Calculations on an N atom (bonded to 2 H and C, and to Si of the surface) of intact adsorbed tBuNH2 on clean Si(100)-p(2×2) with buckled dimers (coverage 0.85 per nm²) with r²SCAN ΔSCF on r²SCAN+rVV10 geometries (remark: not checked against measurements) yield a core-level N 1s binding-energy shift (relative to N bonded to 2 H and C in gaseous tBuNH2) of 1.45 eV, an initial-state part of the N 1s shift (relative to N bonded to 2 H and C in gaseous tBuNH2) of 4.01 eV and a final-state (screening) part of the N 1s shift (relative to N bonded to 2 H and C in gaseous tBuNH2) of -2.56 eV.
With RPBE ΔSCF on r²SCAN+rVV10 geometries, we obtain for an N atom (bonded to H and 2 C, and to Ti of the surface) of intact adsorbed pyrrole on bare C54-TiSi2(001) (coverage 0.64 per nm²) (remark: not checked against measurements; the thin slab distorts; the surface is metastable, as it has a lower form) a core-level N 1s binding-energy shift (relative to N bonded to H and 2 C in gaseous pyrrole, after adding the adsorbate-free surface's work function) of -2.28 eV.
With r²SCAN ΔSCF, we obtain for a pair made of an O vacancy defect and a N dopant on an O site (VO–NO) in baddeleyite-type hafnia (charge +3, on the O site with 3 Hf at 2.04 to 2.14 Å, atom: N with 1 O at 1.53 Å and 3 Hf at 2.15 to 2.33 Å, part of the defect) (remark: such values missed their lab check) a ΔE_B(N 1s) relative to N_O (q = -1) of 3.24 eV, an initial-state N 1s binding-energy shift with respect to the N_O defect with charge -1 of 3.09 eV and a core-hole screening contribution to the N 1s binding-energy shift with respect to substitutional N_O with charge -1 of 0.15 eV.
Calculations on an N atom (in C2H6N; bonded to 2 C, and to 2 Zn of the surface) of the adsorbed product of the step SiMe3(NMe2) → SiMe3* + NMe2* on wurtzite (B4) ZnO with a bare (101̄0) surface (coverage 0.75 per nm²) with r²SCAN ΔSCF on r²SCAN+rVV10 geometries (remark: not checked against measurements; the product may have lower forms) yield an E_B(N 1s) − E_B(N 1s of N bonded to 2 C and one Si in SiMe3(NMe2) gas) of -0.66 eV, an initial-state component of the N 1s chemical shift with respect to N with one Si and 2 C neighbours in N,N-dimethyltrimethylsilylamine vapour of 1.23 eV and a N 1s binding energy shift due to final-state screening (reference: nitrogen attached to 2 C and one Si in an isolated SiMe3(NMe2) molecule) of -1.89 eV.
With RPBE ΔSCF on r²SCAN+rVV10 geometries, we obtain for an N atom (bonded to 2 N, and to Si of the surface) of intact adsorbed benzotriazole on pristine (010) facet of Pnma NiSi (smallest lattice constant b) (coverage 0.89 per nm²) (remark: not checked against measurements; the thin slab distorts; the surface is metastable, as it has a lower form) a core-level N 1s binding-energy shift (relative to N bonded to 2 N in gaseous benzotriazole, after adding the adsorbate-free surface's work function) of -2.01 eV.
With HSE06 ΔSCF on r²SCAN+rVV10 geometries, we obtain for an N atom (in C9H24HfN3; bonded to 2 C and Hf) of the adsorbed product of the step Hf(NEtMe)4 → Hf(NEtMe)3* + NEtMe* on bare monoclinic ZrO2(-111) (coverage 0.75 per nm²) (remark: not checked against measurements; the product may have lower forms) a binding-energy offset of the N 1s photoemission line from that of N bonded to one Hf and 2 C in Hf(NMeEt)4 gas of 0.04 eV.
With PBEsol ΔSCF on r²SCAN geometries, we obtain for a pair made of a Sn dopant on a Ga site and a F dopant on a N site (SnGa–FN) in gallium nitride (charge +1, atom: N with 3 Ga at 1.93 to 1.95 Å and 1 Sn at 2.12 Å, 2.1 Å from the defect) (remark: such values missed their lab check) an E_B(N 1s) − E_B(N 1s, perfect crystal) of 0.20 eV.
Calculations on an N atom (bonded to N and O) of intact adsorbed N2O on a-Al₂O₃ with F coverage of 7.2 nm⁻² (coverage 0.90 per nm²) with PBEsol ΔSCF on r²SCAN+rVV10 geometries (remark: not checked against measurements; one small patch, and a learned potential made the glass; the surface is metastable, as it has a lower form; less sure, as electrons probably drifted into a level that the hole pulls down) yield a core-level N 1s binding-energy shift (relative to N bonded to N and O in gaseous N2O) of 0.17 eV.